DFT results

orthorhombic Cd4PbSe5 (space group Imm2, No. 44)
functional: GGA-PBEsol
harmonic mean of the directional hole effective masses: 2.336 m_0
ω_max(Γ) of the simulation cell: 187.4 cm⁻¹

Ca2Zn2Sb2O (space group P63/mmc)
functional: r²SCAN
harmonic mean of the directional hole effective masses: 0.172 m_0

rhombohedral Be3Mg2STe4 (space group R3m, No. 160)
functional: HLE17
harmonic mean of the directional hole effective masses: 0.572 m_0

monoclinic AgAlSTe (space group Cc, No. 9)
functional: GGA-PBEsol
harmonic mean of the directional hole effective masses: 0.320 m_0
Voigt–Reuss–Hill shear modulus: 19.18 GPa
isotropic Young's modulus in the Voigt–Reuss–Hill (VRH) scheme: 51.94 GPa
ν_VRH: 0.354
vL (polycrystal): 4.157 km/s
transverse acoustic velocity vT in polycrystalline form: 1.975 km/s

rock salt BrNa (space group Fm-3m, No. 225), ε_[110] = -1%, uniaxial
functional: GGA-PBEsol
harmonic mean of the directional hole effective masses: 0.944 m_0
strain energy Es: 0.353 meV/atom
σ (uniaxial, tension positive): -0.271 GPa

Zn7Se4S2Te (space group Cm)
functional: r2SCAN+D3(BJ)-ATM
harmonic mean of the directional hole effective masses: 0.372 m_0
E_mix (ref. Zn7Se6Te and Zn7S6Te, both Imm2): 3.213 meV/atom

tetragonal LiNaO4Te (space group I-4, No. 82)
functional: GGA-PBEsol
remark: doubtful
harmonic mean of the directional hole effective masses: 7.668 m_0

RbKAgAs (space group P21/m)
functional: LDA
remark: doubtful
harmonic mean of the directional hole effective masses: 2.822 m_0